First-principles data

## SiGe5C6 (space group P31m, no. 157), (10-10) surface plane, slab thickness = 4.8 Å
PBEsol results
conduction band minimum below the vacuum level: 4.7 eV

## SnGe4Se2Te3 (space group Cm), (010) surface, 8.2 Å film
PBEsol results
conduction band minimum below the vacuum level: 4.1 eV

## ordered Sn0.5Ge0.5O, nanosheet
r²SCAN results
conduction band minimum below the vacuum level: 2.8 eV

## B4N3P (space group R-3m, no. 166), nanosheet, 1L
r2SCAN+D3(BJ) results
remark: doubtful
conduction band minimum below the vacuum level: 2.4 eV

## beta-silver(I) telluride, (010) surface plane, slab thickness = 4.4 Å
r²SCAN results
conduction band minimum below the vacuum level: 3.8 eV

## ordered ZnS0.5Se0.5 (space group P63mc, no. 186), (10-10) surface plane, slab thickness = 10.3 Å
PBE results
conduction band minimum below the vacuum level: 4.0 eV

## wurtzite aluminium phosphide (space group P63mc, no. 186), (11-20) surface plane, slab thickness = 17.4 Å
PBEsol+D3(BJ) results
conduction band minimum below the vacuum level: 3.8 eV

## tetragonal scheelite KO4I, (001) surface plane, slab thickness = 9.7 Å
LDA results
conduction band minimum below the vacuum level: 5.3 eV

## TeO3 (space group Pnma), (100) surface, 7.9 Å film
PBE results
conduction band minimum below the vacuum level: 8.2 eV

## monoclinic ZrO2 (space group P21/c), (010) surface, 5.2 Å film
PBE0@PBE results
conduction band minimum below the vacuum level: 1.0 eV
expt.: ZrO2 (phase not stated): electron affinity 2.4 eV

## MgSnGe2O4, nanosheet
HSE06 results
remark: doubtful
conduction band minimum below the vacuum level: 2.4 eV

## CdSbS2Cl (space group Pnma, no. 62), (001) surface plane, slab thickness = 6.4 Å
MS2 results
conduction band minimum below the vacuum level: 4.4 eV

## zinc-blende Si0.5Ge0.5, (110) surface plane, H-terminated 9.8 Å slab
PBE0@PBE results
conduction band minimum below the vacuum level: 2.9 eV

## Sr3P4 (space group Fdd2, no. 43), (010) surface plane, slab thickness = 12.9 Å
PBE results
conduction band minimum below the vacuum level: 2.3 eV

## ferroelectric LiNbO3 (space group R3c), (11-20) surface, 7.6 Å film
LDA results
conduction band minimum below the vacuum level: 4.7 eV
expt.: LiNbO3 (R3c): electron affinity 1.5 eV

## Zr3ClF5, nanosheet
PBEsol results
remark: doubtful
conduction band minimum below the vacuum level: 2.8 eV

## W3Te2S4, sheet
HSEsol results
conduction band minimum below the vacuum level: 3.4 eV

## ordered In0.5Ga0.5Se (space group P63mc, no. 186), nanosheet, 2 monolayers
rSCAN results
remark: doubtful
conduction band minimum below the vacuum level: 4.2 eV

## ordered WS0.5Se1.5 (space group P2/m, no. 10), nanosheet, 1L
HSE06@PBE results
remark: doubtful
conduction band minimum below the vacuum level: 3.0 eV

## YNbO4 (yttrium orthoniobate) (space group Imm2, no. 44), (010) surface plane, slab thickness = 13.2 Å
r²SCAN results
conduction band minimum below the vacuum level: 2.7 eV

## CsCl-type muriate of potash, (110) surface plane, slab thickness = 8.1 Å
HSE06@PBE results
conduction band minimum below the vacuum level: 1.2 eV
expt.: KCl (Fm-3m): electron affinity 0.4 eV

## C2/c clinoferrosilite (iron(II) metasilicate), (001) surface plane, slab thickness = 5.0 Å
LDA results
conduction band minimum below the vacuum level: 5.2 eV

## ZrPtS2Se2, I(S) (next to 1 Pt and 2 Zr) in a sheet, doped with 12.5% iodine
HSEsol results
remark: doubtful
conduction band minimum below the vacuum level: 5.2 eV

## molybdomenite (lead(II) selenite), nanosheet, 1L
HSE06@PBE results
conduction band minimum below the vacuum level: 2.1 eV